[PBEsol ΔSCF on HSE06 geometries] Si(001) with an overlayer of SiO2, Si atom (bonded to 3 Si at 2.33 to 2.38 Å and 1 Al at 2.41 Å; bonded to the added Al; 1.9 Å into the Si from the interface) at a Si dangling bond (backed by three Si, a model of the Pb1 centre) with Al in place of the Si (charge 0; 0.8 Å into the Si from the interface) in a stack (remark: atoms' shifts narrowly missed their lab check; one small model of the interface; the frozen core made Si's shifts 12% too large in test molecules): Si 2p core-level binding-energy shift ΔEB from the average peak position inside the pristine silicon = -0.33 eV, initial-state contribution to the Si 2p core-level shift relative to the mean line position inside the defect-free Si = -0.37 eV, total minus initial-state Si 2p binding energy shift, both relative to the interior average of the defect-free Si = 0.04 eV
[r2SCAN ΔSCF on HSE06 geometries] a-Hf0.5Zr0.5O2/a-SiO2 stack, Si atom (bonded to 4 O at 1.60 to 1.65 Å; 3.4 Å from the defect's centre; 2.3 Å into the amorphous SiO2 from the interface) at interstitial H (charge +1; 2.0 Å into the amorphous SiO2 from the interface) in a stack (remark: atoms' shifts narrowly missed their lab check; one small model of the interface; the frozen core made Si's shifts 12% too large in test molecules; not converged with the cell's size): Si 2p binding energy shift relative to the average inside the defect-free amorphous SiO2 = 0.14 eV